## low-density amorphous InGaZnO$_4$ (4.75 g/cm³), O atom (neighbours Ga at 1.82 Å (which has 4 O), In at 2.10 Å (5 O), In at 2.13 Å (6 O)), pristine, quenched model 2
r2SCAN results
remark: not checked against measurements; a learned potential made the glass
initial-state O 1s core-level shift (CLS) from the mean O binding energy in the defect-free film: -0.18 eV